Simulation summary

With PBEsol, we obtain for Si: silicon with 1 C and 1 Si added, in charge state +2, structure 82ff2a a relative energy (starting structure = 0) of 0.32 eV.